DFT results

Q: What does r2SCAN+rVV10 give for I-42d AgGaSe2(110) on Fm-3m CaF2(111)?
A: The work of separation is 0.358 J/m2, the shortest interfacial contact distance is 1.84 Å and the dipole-induced potential shift at the interface is 1.08 eV.